Calculated properties

| compound | space group | case | theory | remark | result | lab value |
|---|---|---|---|---|---|---|
| Cd1 Mg2 S4 Zn1 | Pmn2_1 | - | r2SCAN | - | energy of formation -1.27 eV per atom | - |
| In4 Mo3 Pd25 | P4mm | - | r2SCAN | - | volume 15.4 Å³ per atom | - |
| Sb2SiO5 | P21 | - | HSEsol | - | net moment 0.00 μB per atom | - |
| La1 Ni3 | R-3m | - | r2SCAN+rVV10 | the magnetic order is undecided | net moment 0.07 μB per atom | - |
| Ca1 K1 Sr1 Te4 Y1 | R3m | - | r2SCAN+rVV10 | - | density 4.50 g/cm³; energy above competing phases 82 meV/atom; cohesive energy 4.16 eV/atom | - |
| MgHf7C4N4 | R3m | - | LDA | - | volume 11.5 Å³ per atom | - |
| Mg6 Nb5 O21 P1 | Cm | - | r2SCANh | - | net moment 0.00 μB per atom | - |
| B3 Co2 Ni1 Ta1 W2 | Pnma | (011) face, spin polarisation off | r2SCAN | - | surface energy 3.59 J/m² | - |
| As2 Ge1 S2 Zn3 | P-4m2 | - | an optimally tuned hybrid (PBE-based) | - | tuned share of exact exchange at short range 26.2 %; spread of the Wannier function that it's tuned on 2.91 Å² | - |
| Cd1 Mg2 Se2 Te1 | Cmc2_1 | - | HSE06 | - | calculated least direct gap 2.82 eV; calculated band gap with spin-orbit coupling 2.63 eV | - |
| As2 Sn1 Sr1 | I4/mcm | - | r2SCAN+rVV10 | - | net moment 0.00 μB per atom | - |
| As1 La5 Se4 | I4/mmm | - | r2SCAN+rVV10 | - | net moment 0.00 μB per atom | - |
| B1 Nb1 W1 | Fmmm | (001) face | r2SCAN | - | work function 4.99 eV | - |
| Re5 W1 Zr3 | Cmcm | (010) face | r2SCAN | - | work function 3.84 eV | - |
| Sc5 Te8 | C2/m | (11-1) face | r2SCAN+rVV10 | - | surface energy 0.48 J/m² | - |
| Na3 O3 P1 S1 | R3c | - | HSE06 | - | calculated least direct gap 5.47 eV | - |
| RbMg6(BF4)F12 | P21/m | - | r2SCAN | - | bulk modulus 48 GPa | - |
| Cu(NO3)2 | I41/a | - | r2SCAN+U+rVV10 | - | shear modulus 4 GPa; Young's modulus 10 GPa | - |
| Ca9 O18 Si4 | P2_1 | - | HSE06 | - | net moment 0.00 μB per atom | - |
| Ca5 O4 Te1 | P2_1/m | (001) face | r2SCAN | - | ionization potential 5.81 eV | - |
| TaPtGa | F-43m | (111) surface | PBEsol | may be polar | surface energy 2.12 J/m² | - |
| CrTi2N3 | C2/m | - | r2SCAN | - | density 5.66 g/cm³; energy above competing phases 50 meV/atom; cohesive energy 6.07 eV/atom; states at Fermi level 0.43 per eV per atom | - |
| B1 C1 Ti2 | C2/m | - | r2SCAN | - | energy of formation -0.96 eV per atom | - |
| Zr2(OH)2C | R-3m | - | r2SCAN+D4 | - | energy of formation -1.59 eV per atom | - |
| Al6 Mg1 O16 Sc4 | Cm | - | r2SCAN | - | energy of formation -3.42 eV per atom | - |
| K1 Nb3 Os8 Sn5 Sr2 | P4/mmm | - | r2SCAN | - | density 10.25 g/cm³; energy above competing phases 244 meV/atom; cohesive energy 5.60 eV/atom; states at Fermi level 0.24 per eV per atom | - |
| Hf11 Ni1 O24 | P-1 | - | r2SCAN | - | density 9.76 g/cm³; energy above competing phases 50 meV/atom; cohesive energy 7.48 eV/atom | - |
| L21 ScCo2Ge | - | - | r2SCAN | - | bulk modulus 146 GPa | - |
| As4 S4 | C2/c | - | r2SCAN+D4 | - | energy of formation -0.16 eV per atom | formation enthalpy -31 kJ/mol for AsS (β, 298.15 K) |
| Li1 Mg1 Pd2 Zr2 | P4mm | - | r2SCAN | - | energy of formation -0.51 eV per atom | - |
| Co3 Na1 O6 | C2/m | - | PBEsol | the magnetic order is undecided | largest atomic moment 0.51 μB; magnetisation 0.00 T; size of the spin polarisation at Fermi level 0.00 %; lead of parallel spins over the best other order 0.0 meV per magnetic atom | - |
| Fe1 O1 | C2/c | - | r2SCAN+U | - | bulk modulus 165 GPa | Fe1 O1 (NaCl type, Fm-3m): bulk modulus 146 GPa (298 K, nonstoichiometric FexO, independent of x; isothermal, with pressure derivative 4, hydrostatic X-ray compression) |